First-principles data

According to r2SCAN, CeTcAsN (P4/nmm) has a ρλ product along the least favorable axis of 471 ×10⁻¹⁶ Ω m² and a transport spin polarization of -4 %.
At the r2SCAN level, Sr3Ag4Sn7 (C2/m) shows a ρλ product along the least favorable axis of 41.2 ×10⁻¹⁶ Ω m².
According to r2SCAN, InGa2 (Cmmm) has a ρλ product along the least favorable axis of 8.67 ×10⁻¹⁶ Ω m².
According to r2SCAN, NbPdGe (Pnma) has a ρλ product along the least favorable axis of 23.5 ×10⁻¹⁶ Ω m².
According to r2SCAN, Ba2Pd6GaBi (C2/m) has a ρλ product along the least favorable axis of 48.5 ×10⁻¹⁶ Ω m².
According to r2SCAN, SrZn2Al6 (P4/mmm) has a ρλ product along the least favorable axis of 22.4 ×10⁻¹⁶ Ω m².
According to r2SCAN, MgPd6Al (P4/mmm) has a ρλ product along the least favorable axis of 9.75 ×10⁻¹⁶ Ω m².
According to r2SCAN, Sc2NiIn2Sn4 (Cmmm) has a ρλ product along the least favorable axis of 30.4 ×10⁻¹⁶ Ω m².
According to r2SCAN+rVV10, indium monofluoride (InF) (Pnma) has a ρλ product along the least favorable axis of 203 ×10⁻¹⁶ Ω m².
At the r2SCAN level, La3RuCu (C2/m) shows a ρλ product along the least favorable axis of 38.3 ×10⁻¹⁶ Ω m².
At the r2SCAN level, Y3Pt4Si4 (Immm) shows a ρλ product along the least favorable axis of 39.5 ×10⁻¹⁶ Ω m².
At the r2SCAN level, Ti2GaSi (Amm2) shows a ρλ product along the least favorable axis of 24.3 ×10⁻¹⁶ Ω m².
At the r2SCAN level, LaIrAl11 (C2/m) shows a ρλ product along the least favorable axis of 18.6 ×10⁻¹⁶ Ω m².
At the r2SCAN level, Sc2SnN (R-3m) shows a ρλ product along the least favorable axis of 70.0 ×10⁻¹⁶ Ω m².
According to r2SCAN, YAg2Sb2 (Cmcm) has a ρλ product along the least favorable axis of 43.0 ×10⁻¹⁶ Ω m².
At the r2SCAN level, LaTc2Al2B (P4/mmm) shows a ρλ product along the least favorable axis of 24.6 ×10⁻¹⁶ Ω m² and a transport spin polarization of -9 %.
According to r2SCAN+rVV10, Y3Se4 (C2/m) has a ρλ product along the least favorable axis of 243 ×10⁻¹⁶ Ω m².
According to r2SCAN, LaPdAg2In4 (R-3m) has a ρλ product along the least favorable axis of 26.6 ×10⁻¹⁶ Ω m².
At the r2SCAN level, Sc3GaAl3 (Imm2) shows a ρλ product along the least favorable axis of 31.0 ×10⁻¹⁶ Ω m² and a transport spin polarization of 21 %.
At the r2SCAN level, Sc3CoAs2 (Pnma) shows a ρλ product along the least favorable axis of 82.7 ×10⁻¹⁶ Ω m².
According to r2SCAN, VMn2As4 (C2/m) has a ρλ product along the least favorable axis of 97.5 ×10⁻¹⁶ Ω m².
According to r2SCAN, Ti4AlGeC2 (P-6m2) has a ρλ product along the least favorable axis of 25.0 ×10⁻¹⁶ Ω m².
At the r2SCAN level, Mg5Sb4 (Cmce) shows a ρλ product along the least favorable axis of 120 ×10⁻¹⁶ Ω m².
According to r2SCAN, Ca2YIn2 (P4/mbm) has a ρλ product along the least favorable axis of 77.3 ×10⁻¹⁶ Ω m² and a transport spin polarization of -17 %.
According to r2SCAN, Nb3ZnC (Cmcm) has a ρλ product along the least favorable axis of 26.5 ×10⁻¹⁶ Ω m².
At the r2SCAN level, FeCoNiIr (Pmmm) shows a ρλ product along the least favorable axis of 7.09 ×10⁻¹⁶ Ω m² and a transport spin polarization of 22 %.
According to r2SCAN, TaV2W2 (R-3m) has a ρλ product along the least favorable axis of 7.75 ×10⁻¹⁶ Ω m².
According to r2SCAN, Hf8Pd3In (P4/mmm) has a ρλ product along the least favorable axis of 28.0 ×10⁻¹⁶ Ω m².
According to r2SCAN, SrLaAu2Ge2 (Imm2) has a ρλ product along the least favorable axis of 24.4 ×10⁻¹⁶ Ω m².
According to r2SCAN, Y2Zn3Ga4Al (P-4m2) has a ρλ product along the least favorable axis of 30.5 ×10⁻¹⁶ Ω m².
At the r2SCAN level, Sr2AgGaN (P21/m) shows a ρλ product along the least favorable axis of 65.2 ×10⁻¹⁶ Ω m².
According to r2SCAN, Mg8Zr (I4/mmm) has a ρλ product along the least favorable axis of 22.4 ×10⁻¹⁶ Ω m².